Calculations on a C atom (bonded to 1 C at 1.66 Å and 3 Si at 1.88 to 1.94 Å; bonded to the added C; 1.3 Å into the 4H-SiC from the interface) at C on Si's site (charge 0; 2.0 Å into the 4H-SiC from the interface) in a stack of SiO2-covered 4H-SiC(1-100) with HSE06 ΔSCF (remark: atoms' shifts narrowly missed their lab check; one small model of the interface) yield a ΔEB(C 1s) relative to the same atom in the defect-free system of 0.65 eV. Calculations on a C atom (bonded to 3 H and N; C-N 1.46 Å; one of 2 alike) of intact adsorbed SiMe2(NMe2)2 on bare monoclinic-phase HfO2 (001) substrate (θ = 0.95 nm⁻²) with HSE06 ΔSCF on r2SCAN+rVV10 geometries (remark: not checked against measurements; the surface is metastable, as it has a lower form; a bond of the surface opens) yield a C 1s XPS chemical shift vs. C bonded to 3 H and one N in gas-phase BDMADMS of 0.23 eV. With HSE06 ΔSCF on r2SCAN+rVV10 geometries, we obtain for a C atom (bonded to 3 H and C; one of 6 alike) of intact adsorbed SiH2(NHtBu)2 on bare monoclinic-phase ZrO2 (-111) substrate (θ = 0.75 nm⁻²) (remark: not checked against measurements) a core-level C 1s binding-energy shift (relative to C bonded to 3 H and C in gaseous SiH2(NHtBu)2) of -0.32 eV. Calculations on a C atom (bonded to 3 H and N; C-N 1.45 Å; one of 3 alike) of intact adsorbed Hf(NEtMe)4 on dried a-SiO2 with strained, exposed Si atoms and 1.4 free OH groups per nm² (θ = 0.69 nm⁻²) with r2SCAN ΔSCF on r2SCAN+rVV10 geometries (remark: not checked against measurements; one small patch, and a learned potential made the glass; the surface is metastable, as it has a lower form; at best metastable, as a reacted form is lower) yield a core-level C 1s binding-energy shift relative to C bonded to 3 H and N in gaseous Hf(NEtMe)4, a mean over 4 such atoms of 0.30 eV, an initial-state part of the C 1s shift relative to C bonded to 3 H and N in gaseous Hf(NEtMe)4, a mean over 4 such atoms of 0.86 eV and a C 1s core-level shift, final-state (screening) term, referenced to the average over 4 C bound to 3 H and N in gaseous TEMAH of -0.56 eV. Calculations on a C atom (bonded to 2 H, C and Ga; C-C 1.53 Å, C-Ga 1.98 Å; one of 2 alike) of intact adsorbed GaEt3 on p(2×2) asymmetric-dimer reconstruction of clean Ge(100) (θ = 0.78 nm⁻²) with PBEsol ΔSCF on r2SCAN+rVV10 geometries (remark: not checked against measurements; at best metastable, as a reacted form is lower) yield a ΔBE(C 1s) relative to C bonded to 2 H, C and Ga in gaseous GaEt3 of -1.41 eV. With PBEsol ΔSCF on r2SCAN+rVV10 geometries, we obtain for a C atom (bonded to H and 2 C, and to Ru of the surface; one of 4 alike) of intact adsorbed (benzene)(1,3-cyclohexadiene)ruthenium on bare Ru(0001) (coverage 0.99 per nm²) (remark: not checked against measurements; partly dissociated, with a bond stretched by over 18%) a core-level C 1s binding-energy shift (relative to C bonded to H, 2 C and Ru in gaseous Ru(C6H6)(chd), a mean over 6 such atoms, after adding the adsorbate-free surface's work function) of -1.18 eV. With HSE06 ΔSCF on r2SCAN+rVV10 geometries, we obtain for a C atom (bonded to 2 H, C and Zn; C-C 1.52 Å, C-Zn 2.07 Å) of intact adsorbed ZnEt2 on adsorbate-free β-Si3N4(10-10) (θ = 0.76 nm⁻²) (remark: not checked against measurements; at best metastable, as a reacted form is lower) a CLS of C 1s relative to C bonded to 2 H, C and Zn in diethylzinc vapour of 0.23 eV. With PBEsol ΔSCF on r2SCAN geometries, we obtain for N_i–N_i in 4H-silicon carbide (space group P63mc, #186) (4H polytype, charge -2, on the C site with 4 Si at 1.88 to 1.90 Å, atom: C with 2 N at 1.44 Å and 2 Si at 1.82 Å, 1.4 Å from the defect) (remark: such values missed their lab check) a ΔEB(C 1s) relative to the same site in the perfect lattice of 0.47 eV and a C 1s core-level shift with respect to the site-averaged pristine bulk value of 0.45 eV. With PBEsol ΔSCF on r2SCAN+rVV10 geometries, we obtain for a C atom (bonded to 3 H and Si; one of 3 alike) of intact adsorbed SiMe3Cl on clean α-Al2O3(1-102) surface (θ = 0.82 nm⁻²) (remark: not checked against measurements; at best metastable, as a reacted form is lower) a C 1s binding energy minus that of C bonded to 3 H and one Si in Si(CH3)3Cl gas of -0.41 eV. With HSE06 ΔSCF on r2SCAN+rVV10 geometries, we obtain for a C atom (in C2H6N; bonded to 3 H and N; C-N 1.46 Å) of the adsorbed product of the step Ti(NMe2)4 → Ti(NMe2)3* + NMe2* on pristine AlN(10-10) (θ = 1.08 nm⁻²) (remark: not checked against measurements; the product may have lower forms) a core-level C 1s binding-energy shift relative to C bonded to 3 H and N in gaseous Ti(NMe2)4, a mean over 8 such atoms of -0.95 eV. Calculations on a C atom (in C9H15Pt; bonded to 2 H and C, and to Pt of the surface) of the adsorbed product of the step Pt(MeCp)Me3 → C9H15Pt* + H* (Pt(MeCp)Me3 dissociates at a C-H bond of the ring's methyl) on Pt(111), with a quarter layer of O in fcc hollows (2×2) (coverage 0.94 per nm²) with PBEsol ΔSCF on r2SCAN+rVV10 geometries (remark: not checked against measurements; the program warned about the relaxation's electronic state; the product may have lower forms) yield a core-level C 1s binding-energy shift (relative to C bonded to H, 2 C and Pt in gaseous Pt(MeCp)Me3, C-C 1.43 Å, C-Pt 2.33 Å, after adding the adsorbate-free surface's work function) of -0.61 eV.